PBEsol gives cubic VMn3 (space group Pm-3m) a DOS within ~0.2 eV of EF of 1.474 states/eV per atom and an average vF of 3.637 10⁵ m/s.

r2SCAN gives rhombohedral Rh2PtNiAl4 (space group R-3m) (+3% shear strain between [1-100] and [0001]) a DOS within ~0.2 eV of EF of 0.517 states/eV per atom, an E_strain of 0.284 meV per atom and a shear stress σs of 0.288 GPa.